At the PBEsol level, V<sub>6</sub>MoFe (P4/mmm) (+1.6% biaxial strain in the (001) plane) shows a N(E) within ~0.2 eV of E<sub>F</sub> of 1.007 states/eV per atom, an E<sub>strain</sub> of 7.520 meV/atom and an avg. in-plane stress (+ = tension) of 5.824 GPa.